{"compound": "Q³ α-cristobalite SiO2(101) surface (4.9 SiOH nm⁻²)", "system": "band of the N-N stretch of NH2 bonded to Hf and N (mixed with the wag of NH2 bonded to Hf and N; one mode per cell) at the reacting site after the step O-HfCl3* + N2H4 → O-HfCl2(NHNH2)* + HCl (earlier: HfCl4 binds at O-H and loses Cl as HCl), cell area 1.6 nm²", "method": "r²SCAN+rVV10", "remark": "the product may have lower forms", "mean bond distance of the stretching bonds [Å]": 1.446, "bond-parallel Cartesian force constant k∥ between the two bonded atoms [eV/Å²]": 19.5, "relative weight of the specified vibration in the band [%]": 50}
{"compound": "bare silicon (001) surface with a 2×1 reconstruction", "system": "band of the symmetric Si-H stretch of SiH2 bonded to Ge and Si (mixed with the Si-H stretch of SiH3 bonded to Si; one mode per cell) at the reacting site after the step Si2H6(g) → Si2H5* + H* (at neighbouring atoms of two dimers in one row (bare Si and bare Ge)), cell area 2.4 nm²", "method": "rev-vdW-DF2", "remark": "the product may have lower forms", "mean bond distance of the stretching bonds [Å]": 1.498}
{"compound": "β-Si3N4(0001) with 6.0 NH2/nm² and 6.0 NH/nm²", "system": "band of the N-H stretch of hydrogen-bonded NH2 bonded to Mo and Si (one mode per cell) at the reacting site after the step Mo(CO)6 → Mo(CO)5* + CO, cell area 1.5 nm²", "method": "rev-vdW-DF2", "remark": "the product may have lower forms", "mean bond distance of the stretching bonds [Å]": 1.037}